An In atom (with a share of the trapped electrons; neighbours O at 2.09, 2.31, 2.35 and 2.45 Å; nearest metal Ga at 2.82 Å; 1.87 Å from the defect) at an O vacancy (charge 0; the missing O was bonded to 1 In and 2 Ga; nearest metals Ga at 1.7 Å, In at 1.9 Å, Ga at 2.4 Å, In at 3.3 Å and Ga at 3.4 Å) in a-InGaZnO₄ model prepared by cooling at 3 K/ps was studied in LAK ΔSCF on r2SCAN geometries (remark: not checked against measurements; a learned potential made the glass), where its XPS chemical shift ΔE_b of the In 3d level relative to its mean in the defect-free film equals 0.06 eV.

Within HSE06 ΔSCF on r2SCAN geometries, an In atom (with a share of the trapped electrons; neighbours O at 2.13, 2.17, 2.39 and 2.42 Å; nearest metal Zn at 2.63 Å; 2.0 Å from the defect) at an O vacancy (charge 0; the missing O was bonded to 3 In and 1 Zn; nearest metals Zn at 1.5 Å, In at 2.0 Å, In at 2.4 Å, In at 2.7 Å and In at 3.4 Å) in amorphous indium gallium zinc oxide with an atomic ratio of In:Ga:Zn = 3:1:2 (remark: not checked against measurements; a learned potential made the glass; includes a lasting rearrangement of the glass) is found to have a XPS chemical shift ΔE_b of the In 3d level relative to its mean in the defect-free film of -0.51 eV.